DFT results

Compound  Space group  Functional  Result
Zr2Pt2InSb  P-4m2  r²SCAN  electron effective mass in the lightest direction 0.84 m_e; m*$_e$ along the heaviest axis 1.96 m_e; electron effective mass for density of states calculations 1.13 m_e; CB to CB+1 separation ΔE at the CBM k-point 0.59 eV; smallest splitting between the lowest and next conduction bands near the conduction band minimum 0.59 eV; effective hole mass m$_h$* along the direction of smallest mass 0.17 m_e
Hg$_2$GeSe$_4$  I$\bar{4}$  r2SCAN+rVV10  electron effective mass in the lightest direction 0.10 m_e; m*$_e$ along the heaviest axis 0.12 m_e; electron effective mass for density of states calculations 0.10 m_e; CB to CB+1 separation ΔE at the CBM k-point 1.61 eV; smallest splitting between the lowest and next conduction bands near the conduction band minimum 1.51 eV; effective hole mass m$_h$* along the direction of smallest mass 0.67 m_e
Zn3WN4  I-42m  a calculation of effective masses (r2SCAN on LDA's structure, without spin-orbit coupling)  electron effective mass in the lightest direction 0.60 m_e; m*$_e$ along the heaviest axis 2.28 m_e; electron effective mass for density of states calculations 1.73 m_e; CB to CB+1 separation ΔE at the CBM k-point 0.01 eV; smallest splitting between the lowest and next conduction bands near the conduction band minimum 0.00 eV; mean hole effective mass m$_h$* 1.30 m_e
Cd4AsSe2Cl  Pmn21  r²SCAN  electron effective mass in the lightest direction 0.12 m_e; m*$_e$ along the heaviest axis 0.13 m_e; electron effective mass for density of states calculations 0.12 m_e; CB to CB+1 separation ΔE at the CBM k-point 1.50 eV; smallest splitting between the lowest and next conduction bands near the conduction band minimum 1.40 eV; abs(E$_c$↑ − E$_c$↓) 0.00 eV
KAgTe$_2$  P4/mbm  r²SCAN  electron effective mass in the lightest direction 0.26 m_e; m*$_e$ along the heaviest axis 1.32 m_e; electron effective mass for density of states calculations 4.64 m_e; CB to CB+1 separation ΔE at the CBM k-point 0.21 eV; smallest splitting between the lowest and next conduction bands near the conduction band minimum 0.00 eV; effective hole mass m$_h$* along the direction of smallest mass 0.77 m_e
ReAlSi  Fmm2  r²SCAN  electron effective mass in the lightest direction 0.29 m_e; m*$_e$ along the heaviest axis 0.85 m_e; electron effective mass for density of states calculations 1.49 m_e; CB to CB+1 separation ΔE at the CBM k-point 0.53 eV; smallest splitting between the lowest and next conduction bands near the conduction band minimum 0.02 eV; effective hole mass m$_h$* along the direction of smallest mass 0.20 m_e
La2O2Se  P-3m1  r²SCAN  electron effective mass in the lightest direction 0.95 m_e; m*$_e$ along the heaviest axis 1.13 m_e; electron effective mass for density of states calculations 1.58 m_e; CB to CB+1 separation ΔE at the CBM k-point 1.55 eV; smallest splitting between the lowest and next conduction bands near the conduction band minimum 1.34 eV; effective hole mass m$_h$* along the direction of smallest mass 0.86 m_e
AgMgScI$_6$  R3  r2SCAN+rVV10  electron effective mass in the lightest direction 1.47 m_e; electron effective mass for density of states calculations 8.39 m_e; CB to CB+1 separation ΔE at the CBM k-point 0.24 eV; smallest splitting between the lowest and next conduction bands near the conduction band minimum 0.07 eV; effective hole mass m$_h$* along the direction of smallest mass 2.56 m_e; hole effective mass in the heaviest direction 4.73 m_e
YCuOSe  P4/nmm  a calculation of effective masses (r2SCAN on LDA's structure, without spin-orbit coupling)  electron effective mass in the lightest direction 0.28 m_e; m*$_e$ along the heaviest axis 0.50 m_e; electron effective mass for density of states calculations 0.33 m_e; CB to CB+1 separation ΔE at the CBM k-point 0.43 eV; smallest splitting between the lowest and next conduction bands near the conduction band minimum 0.35 eV; mean hole effective mass m$_h$* 0.79 m_e
CuGaSi$_2$As$_4$  Pc  r²SCAN  electron effective mass in the lightest direction 0.23 m_e; m*$_e$ along the heaviest axis 0.52 m_e; electron effective mass for density of states calculations 0.78 m_e; CB to CB+1 separation ΔE at the CBM k-point 0.47 eV; smallest splitting between the lowest and next conduction bands near the conduction band minimum 0.20 eV; abs(E$_c$↑ − E$_c$↓) 0.00 eV
LiBa$_2$CuAs$_2$  P$\bar{6}$m2  r2SCAN+rVV10  electron effective mass in the lightest direction 1.09 m_e; m*$_e$ along the heaviest axis 6.66 m_e; electron effective mass for density of states calculations 3.14 m_e; CB to CB+1 separation ΔE at the CBM k-point 0.10 eV; smallest splitting between the lowest and next conduction bands near the conduction band minimum 0.10 eV; effective hole mass m$_h$* along the direction of smallest mass 0.24 m_e
pyrochlore Mn$_2$In$_2$O$_7$  -  r²SCAN  electron effective mass in the lightest direction 0.42 m_e; m*$_e$ along the heaviest axis 0.42 m_e; electron effective mass for density of states calculations 0.26 m_e; CB to CB+1 separation ΔE at the CBM k-point 0.90 eV; smallest splitting between the lowest and next conduction bands near the conduction band minimum 0.84 eV; abs(E$_c$↑ − E$_c$↓) 0.89 eV
LiBa$_2$AgAs$_2$  P$\bar{6}$m2  GGA-PBE  electron effective mass in the lightest direction 0.047 m_e; m*$_e$ along the heaviest axis 0.184 m_e; electron effective mass for density of states calculations 0.064 m_e; CB to CB+1 separation ΔE at the CBM k-point 0.56 eV; effective hole mass m$_h$* along the direction of smallest mass 0.196 m_e; hole effective mass in the heaviest direction 1.126 m_e
CaY$_2$H$_4$O$_2$  Imm2  r²SCAN  electron effective mass in the lightest direction 0.36 m_e; m*$_e$ along the heaviest axis 1.09 m_e; electron effective mass for density of states calculations 0.67 m_e; CB to CB+1 separation ΔE at the CBM k-point 2.42 eV; smallest splitting between the lowest and next conduction bands near the conduction band minimum 2.17 eV; effective hole mass m$_h$* along the direction of smallest mass 0.46 m_e
LiCuThI$_6$  P3  r²SCAN  electron effective mass in the lightest direction 1.70 m_e; m*$_e$ along the heaviest axis 6.11 m_e; electron effective mass for density of states calculations 4.16 m_e; CB to CB+1 separation ΔE at the CBM k-point 0.21 eV; smallest splitting between the lowest and next conduction bands near the conduction band minimum 0.12 eV; effective hole mass m$_h$* along the direction of smallest mass 1.44 m_e
Ca$_3$FeAs$_3$  Pnma  r²SCAN  electron effective mass in the lightest direction 0.84 m_e; m*$_e$ along the heaviest axis 40.75 m_e; electron effective mass for density of states calculations 6.46 m_e; CB to CB+1 separation ΔE at the CBM k-point 0.00 eV; smallest splitting between the lowest and next conduction bands near the conduction band minimum 0.00 eV; abs(E$_c$↑ − E$_c$↓) 0.00 eV